ωB97M(2) with measured sublimation enthalpies gives the reaction Ni(Me-amd)2(g) + 2 Al(C2H5)3(g) → Ni(s) + 2 Al(Me-amd)(C2H5)2(g) + C2H4(g) + C2H6(g) (Me-amd: N,N'-dimethylacetamidinate) (remark: the same calculation in ωB97M-V missed its lab check) a reaction enthalpy at 298 K of -3.34 eV. ωB97M-V with measured sublimation enthalpies gives the reaction Ru(tmm)(CO)3(g) + 7 N2O(g) → Ru(s) + 3 CO2(g) + 4 CO(g) + 3 H2(g) + 7 N2(g) (tmm: trimethylenemethane) (remark: this method missed its lab check) a reaction enthalpy at 298 K of -19.39 eV. CCSD(T) with measured sublimation enthalpies and rev-vdW-DF2's formation energy of the solid gives the reaction Mo(C6H6)2(g) + 2 SiH2I2(g) → MoSi2(s) + 2 C6H6(g) + 4 HI(g) a reaction enthalpy at 298 K of -1.06 eV. ωB97M-V with measured sublimation enthalpies predicts that the reaction Rh(acac)3(g) + 3/2 Al(CH3)3(g) → Rh(s) + 3/2 Al(acac)(CH3)2(g) + 3/2 Hacac(g) + 3/4 C2H4(g) (Hacac: acetylacetone (enol), acac: acetylacetonate) (remark: this method missed its lab check) has a reaction enthalpy at 298 K of -3.64 eV. CCSD(T) with measured sublimation enthalpies and rev-vdW-DF2's formation energy of the solid predicts that the reaction 2 Ni(CH2CHCH2)Cp(g) + 4 SiHCl3(g) → Ni2Si(s) + 3 SiCl4(g) + 2 CpH(g) + 2 CH3CHCH2(g) has a reaction enthalpy at 298 K of -2.73 eV. ωB97M-V with measured sublimation enthalpies and rev-vdW-DF2's formation energy of the solid predicts that the reaction 3 Ir(EtCp)(cod)(g) + 5 SiH2Cl2(g) → Ir3Si5(s) + 3 cyclo[C(CHCH3)CHCHCHCH](g) + 3 CHCCCH(g) + 6 C2H2(g) + 21/2 H2(g) + 10 HCl(g) (cod: 1,5-cyclooctadiene) (remark: this method missed its lab check) has a reaction enthalpy at 298 K of 33.29 eV. CCSD(T) with measured sublimation enthalpies and rev-vdW-DF2's formation energy of the solid gives the reaction TaCp(CO)4(g) + 2/3 Si3H8(g) → TaSi2(s) + 5/2 C2H4(g) + 4 CO(g) + 1/6 H2(g) a reaction enthalpy at 298 K of 0.17 eV. ωB97M-V with measured sublimation enthalpies and rev-vdW-DF2's formation energy of the solid gives the reaction TiF4(g) + 5/2 [AlI3]2(g) + 13/2 H2(g) → Al3Ti(s) + 2 AlF2I(g) + 13 HI(g) (remark: this method missed its lab check) a reaction enthalpy at 298 K of 12.96 eV. ωB97M-V with measured sublimation enthalpies and rev-vdW-DF2's formation energy of the solid predicts that the reaction Sc(Me-amd)3(g) + 3 Al(CH3)3(g) → Al3Sc(s) + 3 CH3CHNCH3(g) + 9/2 C2H4(g) + 3 HCN(g) + 6 H2(g) (Me-amd: N,N'-dimethylacetamidinate) (remark: this method missed its lab check) has a reaction enthalpy at 298 K of 11.97 eV. ωB97M-V with measured sublimation enthalpies and rev-vdW-DF2's formation energy of the solid predicts that the reaction NbH3Cp2(g) + 4/3 Si3H8(g) → NbSi2(s) + 2 cyclo[CH(SiH3)CHCHCHCH](g) + 23/6 H2(g) (remark: this method missed its lab check) has a reaction enthalpy at 298 K of -1.66 eV. ωB97M-V with measured sublimation enthalpies gives the reaction Ir(CH2CHCH2)3(g) + 3/2 H2(g) → Ir(s) + 9/2 C2H4(g) (remark: this method missed its lab check) a reaction enthalpy at 298 K of -0.17 eV. CCSD(T) with measured sublimation enthalpies and rev-vdW-DF2's formation energy of the solid gives the reaction Pt(CH2CHCH2)2(g) + SiH2I2(g) → PtSi(s) + 2 CH3CHCH2(g) + I2(g) a reaction enthalpy at 298 K of -2.05 eV. ωB97M(2) with measured sublimation enthalpies and rev-vdW-DF2's formation energy of the solid predicts that the reaction 6 Al(CH3CH(CH2)CH3)3(g) + Ru(CO)4(g) → RuAl6(s) + 9 CH3CH(CH3)CH3(g) + 9 CH3C(CH2)CH3(g) + 4 CO(g) (remark: the same calculation in ωB97M-V missed its lab check) has a reaction enthalpy at 298 K of -0.64 eV. CCSD(T) with measured sublimation enthalpies and rev-vdW-DF2's formation energy of the solid gives the reaction 2 RuCl4(g) + 7/2 Si2H6(g) → Ru2Si3(s) + 4 SiCl2(g) + 21/2 H2(g) a reaction enthalpy at 298 K of -10.41 eV. ωB97M(2) with measured sublimation enthalpies gives the reaction MoHCp(CO)3(g) + 5/2 N2H4(g) → Mo(s) + 5 HCN(g) + 3 CO(g) + 11/2 H2(g) (remark: the same calculation in ωB97M-V missed its lab check) a reaction enthalpy at 298 K of 4.89 eV. CCSD(T) with measured sublimation enthalpies and rev-vdW-DF2's formation energy of the solid gives the reaction Ta((CH3)3CN)(N(CH3)2)3(g) + 3 [Al(CH3)2Cl]2(g) → Al3Ta(s) + 3 Al(CH3)Cl2(g) + CH3C(CH2)CH3(g) + 3 CH3NCH2(g) + 3/2 C2H4(g) + HCN(g) + 2 H2(g) + 5 CH4(g) a reaction enthalpy at 298 K of 8.30 eV. ωB97M-V with measured sublimation enthalpies and rev-vdW-DF2's formation energy of the solid predicts that the reaction Ru(acac)2(CO)2(g) + Al(CH3)3(g) → RuAl(s) + 1/2 CH3CHCHC(CH3)O(g) + 3 CH3CCH(g) + 3/2 HCHO(g) + 2 CO(g) + 2 H2O(g) (acac: acetylacetonate) (remark: this method missed its lab check) has a reaction enthalpy at 298 K of 6.75 eV. ωB97M(2) with measured sublimation enthalpies and rev-vdW-DF2's formation energy of the solid predicts that the reaction TiCpCl3(g) + 10 SiHCl3(g) → TiSi2(s) + 7 SiCl4(g) + SiCl2(g) + 5/2 C2H4(g) + H2(g) + 3 HCl(g) (remark: the same calculation in ωB97M-V missed its lab check) has a reaction enthalpy at 298 K of 4.29 eV. CCSD(T) with measured sublimation enthalpies and rev-vdW-DF2's formation energy of the solid predicts that the reaction 3 MoBr4(g) + 7/2 SiH2I2(g) → Mo3Si(s) + 5/2 SiBr2(g) + 7 HBr(g) + 7 I(g) has a reaction enthalpy at 298 K of 10.25 eV. ωB97M-V with measured sublimation enthalpies and rev-vdW-DF2's formation energy of the solid gives the reaction 3 Rh(acac)3(g) + 4 SiH4(g) → Rh3Si4(s) + 9 CH3CCH(g) + 63/8 CH2CO(g) + 9/4 CO2(g) + 8 H2(g) + 45/8 H2O(g) (acac: acetylacetonate) (remark: this method missed its lab check) a reaction enthalpy at 298 K of 17.83 eV. ωB97M(2) with measured sublimation enthalpies gives the reaction Co(CO)3(NO)(g) → Co(s) + CO2(g) + 2 CO(g) + 1/2 N2(g) (remark: the same calculation in ωB97M-V missed its lab check) a reaction enthalpy at 298 K of 0.40 eV. ωB97M-V with measured sublimation enthalpies and rev-vdW-DF2's formation energy of the solid gives the reaction Co(iPr-dad)2(g) + 2 SiH4(g) → CoSi2(s) + 2 CH3CN(g) + 6 C2H2(g) + 8 H2(g) + 2 NH3(g) (iPr-dad: 1,4-diisopropyl-1,4-diazabutadiene) (remark: this method missed its lab check) a reaction enthalpy at 298 K of 13.72 eV. ωB97M-V with measured sublimation enthalpies and rev-vdW-DF2's formation energy of the solid gives the reaction NiCp2(g) + SiH4(g) → NiSi(s) + 2 CpH(g) + H2(g) (remark: this method missed its lab check) a reaction enthalpy at 298 K of -1.95 eV.